- transition state of the gas-phase silylation Ni(acac)2 + SiH2Cl2 → Ni(SiHCl2)(acac) + Hacac, triplet path; Hacac: acetylacetone (enol), acac: acetylacetonate: ωB97X-D3(BJ) unsigned imaginary frequency ν_i 1174 cm⁻¹, r(Ni–H) for the extra bond linking the two reactants 1.75 Å, MBO of the extra Ni–H bond between the two reactants 0.20, sum of Hirshfeld charges on the atoms of the first reactant 0.10 e, excess of spin-up over spin-down electrons on the first reactant's atoms 1.84
- transition state of the gas-phase ligand exchange Pt(CH3)3Cp + AlCl3 → Pt(CH3)2CpCl + Al(CH3)Cl2, singlet PES: ωB97X-D3(BJ) unsigned imaginary frequency ν_i 140 cm⁻¹, sum of Hirshfeld charges on the atoms of the first reactant 0.47 e